Zr5Sn3C (P63/mcm), r2SCAN structure by r2SCAN+SOC + Boltzmann transport with a constant mean free path (remark: not checked against measurements) -> transverse orbital magnetoresistance Δρ/ρ at Bλ = 100 T nm (averaged over three axes) 2.5 %, transverse orbital magnetoresistance Δρ/ρ at Bλ = 1000 T nm (averaged over three axes) 57 %, orbital contribution to the longitudinal magnetoresistance at Bλ = 100 T nm, averaged over x, y and z 1.2 %, orbital contribution to the longitudinal magnetoresistance at Bλ = 1000 T nm, averaged over x, y and z 16 %
gas-phase reaction VCp2 + HF → VCpF + CpH by transition-state theory on ωB97M(2)//PBE0-D3(BJ) (remark: not checked against measurements; the saddle lies below the separated products; the barrier from the reactants' complex may be much higher) -> log10 of the reaction frequency per molecule (s⁻¹) in 100 Pa of co-reactant at 200 °C -4.3, log10 of the reaction frequency per molecule (s⁻¹) in 100 Pa of co-reactant at 300 °C -2.8, log10 of the reaction frequency per molecule (s⁻¹) in 100 Pa of co-reactant at 400 °C -1.7
w-ZnO:Be with Be at 8.33% of cation sites, (0001) film, 0% biaxial strain, one Zn44Be4O48 SQS, single-domain by LDA (remark: not checked against measurements) -> piezoelectric constant e33 1.27 C/m2, piezoelectric constant e31 -0.67 C/m2, piezoelectric constant e15 -0.52 C/m2, clamped-film piezoelectric coefficient e31,f -1.30 C/m2
ZnEt2 adsorbed on W(110), with half a layer of O in threefold hollows (2×1), molecular adsorption, coverage 0.88 nm⁻² by r2SCAN+rVV10 (remark: not checked against measurements; at best metastable, as a reacted form is lower in r2SCAN+rVV10) -> adsorption energy (negative if bound) -1.33 eV